## rhombohedral BaCs4Br6 (space group R-3c), +3.6% strain applied along the [11-20] axis
PET-MAD-S 1.6 (machine-learned potential) results
average volume per atom: 47 A^3/atom